crystal, space group, functional, incompressibility [GPa]
Cs3Ag3AsP, #160, r2SCAN, 22